DFT results

- gaseous NbH2(NH2NH)Cp2: ωB97X-D3(BJ) dipole moment 1.25 D
- gaseous SnH3(hmds), name: (bis(trimethylsilyl)amido)trihydridotin: ωB97M-V without VV10//ωB97X-D3(BJ) dipole moment 0.11 D
- gaseous TiH2(N(CH3)2)2: ωB97X-D3(BJ) dipole moment 2.66 D
- gaseous TiC18H33N7, the monomer of Ti2(C7H12N3)4(NtBu)2 (C7H12N3 has SMILES C1CN=C2[N-]CCCN2C1), from the crystal with space group Pbca, 4 formula units per primitive cell: rev-vdW-DF2 dipole moment 1.02 D
- gaseous NbOCp(CO)3: ωB97X-D3(BJ) dipole moment 3.62 D
- gaseous Pt(MeCp)Me2(NH2), name: amidodimethyl(methylcyclopentadienyl)platinum: ωB97M-V without VV10//ωB97X-D3(BJ) dipole moment 1.71 D
- gaseous La(C5Me5)2(C5HMe4) (C5HMe4 has SMILES Cc1c(C)c(C)[cH-]c1C), from the crystal with space group P-1, 4 formula units per primitive cell, hypothetical packing copied from the Dy analogue: rev-vdW-DF2 dipole moment 0.36 D, mean La-C bond length 2.873 Å
- gaseous SnClF3: ωB97X-D3(BJ) dipole moment 1.48 D
- gaseous AlC6H20PSi2, the monomer of Al3(C6H18PSi2)3H6 (C6H18PSi2 has SMILES C[Si](C)(C)[P-][Si](C)(C)C), from the crystal with space group P63: rev-vdW-DF2 dipole moment 1.61 D, lowest harmonic wavenumber 32 cm-1
- gaseous Y(NH2)(NMe2)2, name: amidobis(dimethylamido)yttrium: ωB97M-V without VV10//ωB97X-D3(BJ) dipole moment 0.06 D
- gaseous TaH3(CH3O)Cp: ωB97X-D3(BJ) dipole moment 3.37 D
- gaseous Sm(diglyme)(hfac)3, from the crystal with space group P21/c, 4 formula units per primitive cell, an ordered model of a disordered crystal: rev-vdW-DF2 dipole moment 9.31 D, mean Sm-O bond length 2.461 Å
- gaseous Nb(CH3O)4I: ωB97X-D3(BJ) dipole moment 2.80 D
- gaseous Ni(CH3NC(CH3)NCH2)(Me-amd), Me-amd: N,N'-dimethylacetamidinate: ωB97X-D3(BJ) (remark: spin-contaminated) dipole moment 2.96 D
- gaseous Ta(CH3)3(PH2)Cl: ωB97X-D3(BJ) dipole moment 2.05 D
- gaseous Sn(CH3O)3Cl: ωB97X-D3(BJ) dipole moment 0.56 D
- gaseous Cr(CO)4(SMe2), name: tetracarbonyl(dimethyl sulfide)chromium: ωB97M-V without VV10//ωB97X-D3(BJ) dipole moment 5.84 D
- gaseous IrH(SiHCl2)(hfac)(CO)2, hfac: hexafluoroacetylacetonate: ωB97X-D3(BJ) dipole moment 2.07 D
- La–Re pair (neutral atoms, isolated), lowest electronic state found, positive if the Re end is positive: scalar-relativistic r²SCAN dipole moment (0.9 Å apart) 2.66 D, dipole moment (1 Å apart) -0.33 D, dipole moment (1.1 Å apart) -0.69 D, dipole moment (1.2 Å apart) -1.15 D, dipole moment (1.3 Å apart) -1.33 D, dipole moment (1.4 Å apart) -1.40 D
- gaseous IrH(OH)Cl3: ωB97X-D3(BJ) dipole moment 1.04 D
- gaseous V(CH3NCH2)(N(CH3)2)3: ωB97X-D3(BJ) (remark: a ground state's spin is unsure) dipole moment 4.17 D
- gaseous Ru(GeCl3)2(CO)4, from the crystal with space group P21/c, 2 formula units per primitive cell: rev-vdW-DF2 dipole moment 0.33 D, mean Ru-C bond length 1.959 Å, mean Ru-Ge bond length 2.522 Å
- gaseous C2F6Te2 (SMILES FC(F)(F)[Te][Te]C(F)(F)F), from the crystal with space group P21/c, 4 formula units per primitive cell: rev-vdW-DF2 dipole moment 2.16 D, lowest harmonic wavenumber 20 cm-1, mean Te-Te bond length 2.686 Å, mean Te-C bond length 2.217 Å
- gaseous Pt(CH3)2(NH2)2(CO)2: ωB97X-D3(BJ) dipole moment 3.06 D
- gaseous Ta(GeH2CH3)(CH3)2Cl2: ωB97X-D3(BJ) dipole moment 1.73 D
- gaseous Sr2(C9H19N4)4 (C9H19N4 has SMILES CC(=CC(C)=NN(C)C)[N-]N(C)C), from the crystal with space group P21/c, 2 formula units per primitive cell: rev-vdW-DF2 dipole moment 0.00 D, mean Sr-N bond length 2.631 Å, mean Sr-C bond length 3.131 Å
- gaseous Sc(C13H28N3)(C5H5)2 (C13H28N3 has SMILES CC(C)N=C([N-]C(C)C)N(C(C)C)C(C)C), from the crystal with space group P21/c, 4 formula units per primitive cell, hypothetical packing copied from the Y analogue: rev-vdW-DF2 dipole moment 2.66 D, mean Sc-N bond length 2.214 Å, mean Sc-C bond length 2.515 Å
- gaseous NiH2: ωB97X-D3(BJ) (remark: a ground state's spin is unsure) dipole moment 1.99 D
- gaseous In(C9H16NO2)3 (C9H16NO2 has SMILES CCOCCN=C(C)C=C(C)[O-]), from the crystal with space group P21/c, 4 formula units per primitive cell, hypothetical packing copied from the Ga analogue: rev-vdW-DF2 dipole moment 3.16 D, mean In-O bond length 2.178 Å, mean In-N bond length 2.241 Å
- gaseous PtH(SH)Cl2(CO): ωB97X-D3(BJ) (remark: a species has a lower, rearranged form) dipole moment 2.63 D
- gaseous Te(NH2)(OtBu), name: amido(tert-butoxo)tellurium: ωB97M-V without VV10//ωB97X-D3(BJ) dipole moment 1.56 D